First-principles data

Ca3HfMgO12Si3 in Ia-3, No. 206 by DFT-r2SCAN => rigidity modulus 82 GPa, Young's modulus of elasticity 206 GPa
rock-salt cadmium monosulfide by DFT-r2SCAN => rigidity modulus 39 GPa, Young's modulus of elasticity 100 GPa [expt.: CdS (hexagonal, P63mc): shear modulus = 15 GPa (polycrystal, 293 K), Young's modulus = 42 GPa (polycrystal, 293 K)]
BiIn2 in P6_3/mmc, No. 194 by r2SCAN+rVV10 => rigidity modulus 11 GPa, Young's modulus of elasticity 32 GPa
Y4ScPt3 in I4/mcm, interstitial H by DFT-r2SCAN => interstitial hydrogen binding energy 0.90 eV, relaxation volume of one H interstitial 0.2 Å^3, change in total magnetization of the cell upon insertion of one H atom 0.00 Bohr magnetons
InRhO4 in P21/c by DFT-r2SCAN => volume per atom 11.7 Å³ per atom
(001) PdTaW2 surface in P4_2/mmc, No. 131 by DFT-r2SCAN => WF 4.30 eV
K2NiO6Te in P-3m1, No. 164 by r2SCAN+U => volume per atom 15.2 Å³ per atom
CP2V2 in P6_3/mmc, No. 194 by DFT-PBEsol => rigidity modulus 105 GPa, Young's modulus of elasticity 267 GPa
C16O2Ta5Zr12 in P-3m1, No. 164 by DFT-r2SCAN => total magnetic moment per atom 0.00 μB/atom
manganese gallium oxide (MnGa2O4) in R-3, No. 148 by r2SCAN+U => volume per atom 13.8 Å³ per atom
KCa2Ta3O10 in P21/m, (001) surface by DFT-r2SCAN => surface formation energy 0.31 J m⁻²
Ag4As6La3Mg2 in P31m, No. 157, neutral lanthanum-site vacancy (V(La)), at the La-rich extreme by DFT-r2SCAN => formation energy 6.50 eV
Ti5N6 in P-4m2 by DFT-r2SCAN => total magnetic moment per atom 0.00 μB/atom
(11-21) Au2Na3PtSn3 surface in P-62m, No. 189 by DFT-r2SCAN => surface formation energy 0.59 J m⁻²
KPd4Pt4Si8 in P4, No. 75 by DFT-r2SCAN => formation energy per atom -0.58 eV/atom
BaHf6N8 in P-31m by DFT-r2SCAN => bulk modulus 112 GPa